DFT results

Calculations on HfSi5N8 (I-4) (biaxially strained by +1% in the (001) plane) with GFN1-xTB (tight binding) yield a ΔE vs. the undeformed cell of 1.596 meV/atom and a mean in-plane normal stress in the tension-positive convention of 2.308 GPa.